DFT results

* atomic S adsorbed on α-quartz SiO2(0001) with 9.7 geminal silanols per nm², coverage of 0.70 nm⁻²: ωB97M-V//r2SCAN+rVV10 (remark: the same calculation in r2SCAN+rVV10 missed its lab check; at best metastable, as a reacted form is lower in r2SCAN+rVV10) adsorption energy (negative if bound) -0.45 eV
* adsorbed CO₂ on a fluorinated α-Al₂O₃ (0001) surface carrying 15.3 bridging F atoms per nm², molecularly adsorbed at 0.73 per nm²: ωB97M-V//r2SCAN+rVV10 (remark: not checked against measurements) adsorption energy (negative if bound) -0.18 eV
* NbCl₅ adsorbed on Si(100)-(2×1) with one OH and one H per dimer, all OH on the same side of the row, molecularly adsorbed at 0.85 per nm²: ωB97M-V//r2SCAN+rVV10 (remark: not checked against measurements) adsorption energy (negative if bound) -1.51 eV
* HF* on N-precovered Ru(0001), 5.9 N nm⁻², slab cell with a surface area of 1.02 nm²: optB88-vdW//rev-vdW-DF2 (remark: the same calculation in rev-vdW-DF2 missed its lab check on clean surfaces) adsorption energy (negative if bound) -0.40 eV, change in adsorption energy from the clean surface (positive if weaker) -0.17 eV
* WF6 adsorbed on chlorinated monoclinic HfO2(-111), with 2.3 terminal Cl and 6.9 bridging Cl per nm², coverage 0.76 per nm², intact: ωB97M-V//r2SCAN+rVV10 (remark: not checked against measurements) adsorption energy (negative if bound) -0.33 eV
* AlF₃* on Mo(110): r2SCAN+rVV10//rev-vdW-DF2 (remark: the same calculation in rev-vdW-DF2 missed its lab check) adsorption energy (negative if bound) -2.28 eV, formation energy (against Al(s), HF(g) and H2(g)) -6.07 eV